[HSE06] Al5Ga3P4As4 [Cm]: density = 3.588 g/cc, mean nearest-neighbour distance = 2.361 Å, a-axis length = 13.65 Å, cell length b = 7.879 Å, lattice parameter c = 8.023 Å, lattice parameter β (conventional cell) = 124.6 °
[PBEsol] MgBeHg4S6 [Cm]: E_f = -0.52 eV per atom
[PBEsol] HfV2P [Cmcm], (110) face, 12.6 Å film: workfunction = 3.88 eV
[LDA] YPdAl5 [P4/mmm], neutral Al vacancy (12-fold site), 28-atom cell: DOS within ~0.4 eV of E_F = 0.292 states/eV per atom
[PBEsol] monoclinic HfO2 [P21/c], (110) surface, 7.2 Å film: γ_surf = 1.43 J m-2
[r2SCAN+rVV10] Sr2AuBiO6 [C2/m], substitutional Pb impurity at the Sr site, 1 in 10: substitutional energy = 4.28 eV
[HSEsol] Mg5Rh6Sn [C2/m], neutral C interstitial, 36-atom cell: DOS within ~0.4 eV of E_F = 0.257 states/eV per atom
[PBEsol] CaBiO3 [R-3]: E_f = -1.92 eV per atom
[PBEsol] Ca5As4P4 [C2/m], (010) surface, 6.0 Å film: conduction band minimum below the vacuum level = 2.35 eV
[HSE06] BaPdGe3 [I4mm], (100) face, 6.8 Å film: workfunction = 3.64 eV
[LDA] Cd6Se4TeS [C222] (remark: doubtful: it includes the strain energy of another functional's geometry): E_f = -0.51 eV per atom
[r²SCAN] SrBe2PAs [I4mm], (100) face, 5.6 Å film (remark: doubtful: the cells may differ in a second way, such as a distortion that only some of them made, so their differences needn't come from the stated change): film thickness t from the outermost nuclear positions = 4.178 Å